Calculated properties

cadmium mercury telluride (Cd<sub>6</sub>HgTe<sub>7</sub>) in R3m was studied in HSE, where its length of lattice vector a equals 4.642 Å and its c equals 79.56 Å.

MoRu2Al in P4/mmm was studied in r²SCAN, where its length of lattice vector a equals 2.976 Å, its c equals 6.278 Å, its crystal density equals 9.707 g/cm3, its mean NN distance equals 2.605 Å and its minimum atomic pair distance r<sub>min</sub> equals 2.584 Å.

A P<sub>Te</sub> center in silver gallium telluride (Ag<sub>3</sub>GaTe<sub>4</sub>) in I-42m (1 in 16) was studied in r²SCAN, where its length of lattice vector a equals 6.194 Å, its c equals 12.55 Å, its ⟨d<sub>NN</sub>⟩ (dopant site, 4-fold coordination) equals 2.393 Å and its relative change in volume per atom equals -2.397 %.

Within r²SCAN, a Mo<sub>Pt</sub> center in intermetallic PtAg<sub>3</sub> in Pm-3m (25% Mo) is found to have a length of lattice vector a of 4.077 Å, a ⟨d<sub>NN</sub>⟩ (dopant site, 12-fold coordination) of 2.903 Å and a relative change in volume per atom of 1.881 %.

Within r²SCAN, NbNi7 in P-6m2 is found to have a length of lattice vector a of 5.049 Å and a c of 4.076 Å.

Within r²SCAN, lanthanum tin oxide (La<sub>4</sub>Sn<sub>2</sub>O) in I4/mmm is found to have a length of lattice vector a of 4.869 Å, a c of 17.67 Å, a crystal density of 6.415 g/cm3, a mean NN distance of 2.868 Å and a minimum atomic pair distance r<sub>min</sub> of 2.434 Å.

A Li<sub>Ge</sub> center in tetragonal germanium dioxide (1 in 8) was studied in r²SCAN, where its length of lattice vector a equals 4.435 Å, its c equals 2.879 Å, its ⟨d<sub>NN</sub>⟩ (dopant site, 6-fold coordination) equals 1.968 Å and its relative change in volume per atom equals 1.408 %.

Within r²SCAN, an Al<sub>Sc</sub> center (site 2 of 2) in lanthanum yttrium scandium oxide (LaY<sub>3</sub>Sc<sub>4</sub>O<sub>12</sub>) in Pm (1 in 8) is found to have a length of lattice vector a of 5.451 Å, a cell length b of 7.899 Å, a c of 5.703 Å, a ⟨d<sub>NN</sub>⟩ (dopant site, 6-fold coordination) of 1.969 Å and a relative change in volume per atom of -2.020 %.

An As<sub>N</sub> center (next to 5 Ti and 1 Zr) in zirconium titanium niobium nitride (ZrTi<sub>2</sub>Nb<sub>2</sub>N<sub>5</sub>) in I4mm (1 in 25) was studied in r²SCAN, where its length of lattice vector a equals 3.133 Å, its c equals 22.24 Å, its ⟨d<sub>NN</sub>⟩ (dopant site, 6-fold coordination) equals 2.459 Å and its relative change in volume per atom equals 3.116 %.

Within r²SCAN, a Sn<sub>Zn</sub> center (next to 4 Mg and 8 Pt) in ordered Mg<sub>0.25</sub>Zn<sub>0.75</sub>Pt in I4/mmm (1 in 15) is found to have a length of lattice vector a of 4.066 Å, a c of 14.16 Å, a ⟨d<sub>NN</sub>⟩ (dopant site, 12-fold coordination) of 2.822 Å and a relative change in volume per atom of 1.378 %.

HfS<sub>2</sub>Se<sub>2</sub>Sn in P-3m1 was studied in r2SCAN+D3(BJ), where its length of lattice vector a equals 3.703 Å and its c equals 12.10 Å.

A Br<sub>O</sub> center in rutile titanium dioxide (6.25% Br) was studied in r²SCAN, where its length of lattice vector a equals 4.835 Å, its c equals 2.983 Å, its ⟨d<sub>NN</sub>⟩ (dopant site, 3-fold coordination) equals 2.499 Å and its relative change in volume per atom equals 10.97 %.